Computed values

At the r2SCAN meta-GGA level, the point defect V$_{\mathrm{H}}^{0}$ in gamma-HMnO$_{2}$ (32-atom cell) shows a net magnetic moment of the simulation cell (spin only) of 1 Bohr magnetons and a maximum spin magnetic moment on a single atom of 3.237 Bohr magnetons. According to r2SCAN meta-GGA, the point defect Br$_{\mathrm{S}}$ (site 2 of 2) in alpha-sodium disulfide (5.56% Br) (remark: doubtful) has a net magnetic moment of the simulation cell (spin only) of 0.037 Bohr magnetons and a maximum spin magnetic moment on a single atom of 0.005 Bohr magnetons. According to DFT (PBE), the point defect V$_{\mathrm{Ta}}^{0}$ in Ba$_{2}$BiTaO$_{6}$ in R$\bar{3}$, No. 148 (40-atom cell) (remark: doubtful: the moment doesn't fit the electron count, so bands are partly filled on this k-mesh) has a net magnetic moment of the simulation cell (spin only) of 0.749 Bohr magnetons and a maximum spin magnetic moment on a single atom of 0.075 Bohr magnetons. According to r2SCAN meta-GGA, the point defect V$_{\mathrm{Mn}}^{0}$ in LiMnNbO$_{4}$ in P4$_{3}$22, No. 95 (28-atom cell) has a net magnetic moment of the simulation cell (spin only) of 13 Bohr magnetons and a maximum spin magnetic moment on a single atom of 4.444 Bohr magnetons. At the DFT (PBEsol) level, the point defect Pb$_{\mathrm{In}}$ in PrPt$_{4}$In in F$\bar{4}$3m, No. 216 (1 in 4) shows a net magnetic moment of the simulation cell (spin only) of 7.735 Bohr magnetons and a maximum spin magnetic moment on a single atom of 1.833 Bohr magnetons. At the r2SCAN meta-GGA level, a neutral As vacancy (site 3 of 5) in In4AlAs5 in Cm (30-atom cell) (remark: doubtful) shows a net magnetic moment of the simulation cell (spin only) of 0.002 Bohr magnetons and a maximum spin magnetic moment on a single atom of 0.000 Bohr magnetons. At the DFT-LDA level, the point defect V$_{\mathrm{P}}^{0}$ (site 1 of 2) in Al$_{3}$PAs$_{2}$ in P3m1, No. 156 (36-atom cell) (remark: doubtful) shows a net magnetic moment of the simulation cell (spin only) of 0.249 Bohr magnetons and a maximum spin magnetic moment on a single atom of 0.015 Bohr magnetons. According to r2SCAN+D3(BJ)-ATM, the point defect V$_{\mathrm{P}}^{0}$ (next to 3 Al and 1 Ga) in ordered Ga$_{0.2}$Al$_{0.8}$P in Imm2, No. 44 (30-atom cell) has a net magnetic moment of the simulation cell (spin only) of 1 Bohr magnetons and a maximum spin magnetic moment on a single atom of 0.090 Bohr magnetons. At the optB88-vdW level, the point defect N$_{\mathrm{C}}$ (site 2 of 2) in hafnium carbide in P6$_{3}$mc, No. 186 (1 in 16) (remark: doubtful) shows a net magnetic moment of the simulation cell (spin only) of 0.121 Bohr magnetons and a maximum spin magnetic moment on a single atom of 0.008 Bohr magnetons. At the PBE+D3 level, P substituting for Se in SnSSe in P21/m (1 in 8) shows a net magnetic moment of the simulation cell (spin only) of 1 Bohr magnetons and a maximum spin magnetic moment on a single atom of 0.562 Bohr magnetons. According to DFT (PBEsol), Fe substituting for Ti in Ruddlesden–Popper Sr3Ti2O7 in I4/mmm (1 in 4) has a net magnetic moment of the simulation cell (spin only) of 1.999 Bohr magnetons. According to DFT (PBE), the point defect Lu$_{\mathrm{i}}^{0}$ in LuSc$_{2}$F$_{9}$ in Cmmm, No. 65 (24-atom cell) has a net magnetic moment of the simulation cell (spin only) of 1 Bohr magnetons and a maximum spin magnetic moment on a single atom of 0.198 Bohr magnetons. At the PBE+U level, the point defect H$_{\mathrm{i}}^{0}$ in cuprite (cuprous oxide) (24-atom cell) shows a net magnetic moment of the simulation cell (spin only) of 1 Bohr magnetons and a maximum spin magnetic moment on a single atom of 0.258 Bohr magnetons. According to DFT (PBEsol), In substituting for Zn (next to 3 S and 1 Te) in Zn2STe in R3m (1 in 14) (remark: doubtful) has a net magnetic moment of the simulation cell (spin only) of 0.926 Bohr magnetons. According to BLYP, the point defect Co$_{\mathrm{Ni}}$ (site 1 of 2) in Li$_{3}$Ti$_{2}$Ni$_{2}$O$_{8}$ in C2/m, No. 12 (1 in 4) has a net magnetic moment of the simulation cell (spin only) of 5 Bohr magnetons and a maximum spin magnetic moment on a single atom of 1.499 Bohr magnetons. At the DFT (PBE) level, the point defect Ga$_{\mathrm{Zr}}$ (site 1 of 2) in HfZr$_{2}$GeO$_{8}$ in Pm, No. 6 (1 in 4) shows a net magnetic moment of the simulation cell (spin only) of 1 Bohr magnetons and a maximum spin magnetic moment on a single atom of 0.307 Bohr magnetons. According to DFT (PBEsol), the point defect O$_{\mathrm{B}}$ in dicobalt boride in I4/mcm, No. 140 (1 in 8) (remark: doubtful) has a net magnetic moment of the simulation cell (spin only) of 16.19 Bohr magnetons. According to PBE+D3(BJ), the point defect V$_{\mathrm{Se}}^{0}$ (site 1 of 3) in Hf$_{2}$ZrSe$_{6}$ in P$\bar{3}$m1, No. 164 (36-atom cell) (remark: doubtful: the moment doesn't fit the electron count, so bands are partly filled on this k-mesh) has a net magnetic moment of the simulation cell (spin only) of 1.262 Bohr magnetons and a maximum spin magnetic moment on a single atom of 0.173 Bohr magnetons. According to DFT (PBEsol), the point defect Mn$_{\mathrm{Si}}$ in ordered Ge$_{0.75}$Si$_{0.25}$ in P3m1, No. 156 (1 in 9) (remark: doubtful: the moment doesn't fit the electron count, so bands are partly filled on this k-mesh) has a net magnetic moment of the simulation cell (spin only) of 3.498 Bohr magnetons and a maximum spin magnetic moment on a single atom of 3.741 Bohr magnetons. According to mBJ, the point defect N$_{\mathrm{O}}$ (site 3 of 3) in ordered Mg$_{0.4}$Zn$_{0.6}$O in Imm2, No. 44 (20% N) has a net magnetic moment of the simulation cell (spin only) of 1 Bohr magnetons and a maximum spin magnetic moment on a single atom of 0.699 Bohr magnetons. At the DFT (PBEsol) level, the point defect V$_{\mathrm{In}}^{0}$ in YSc$_{2}$InN$_{4}$ in P2/m, No. 10 (32-atom cell) (remark: doubtful: the moment doesn't fit the electron count, so bands are partly filled on this k-mesh) shows a net magnetic moment of the simulation cell (spin only) of 1.149 Bohr magnetons and a maximum spin magnetic moment on a single atom of 0.095 Bohr magnetons. At the RPBE level, the point defect V$_{\mathrm{Cd}}^{0}$ in wurtzite cadmium selenide (36-atom cell) (remark: doubtful: the moment doesn't fit the electron count, so bands are partly filled on this k-mesh) shows a net magnetic moment of the simulation cell (spin only) of 1.25 Bohr magnetons and a maximum spin magnetic moment on a single atom of 0.256 Bohr magnetons. According to DFT-LDA, the point defect P$_{\mathrm{Se}}$ (site 5 of 5) in Sn$_{3}$SSe$_{5}$ in P3m1, No. 156 (1 in 20) (remark: doubtful: the moment doesn't fit the electron count, so bands are partly filled on this k-mesh) has a net magnetic moment of the simulation cell (spin only) of 0.891 Bohr magnetons and a maximum spin magnetic moment on a single atom of 0.319 Bohr magnetons. At the LAK level, Cd substituting for Na in NaYS2 in R-3m (25% Cd) (remark: doubtful: the moment doesn't fit the electron count, so bands are partly filled on this k-mesh) shows a net magnetic moment of the simulation cell (spin only) of 0.544 Bohr magnetons and a maximum spin magnetic moment on a single atom of 0.168 Bohr magnetons.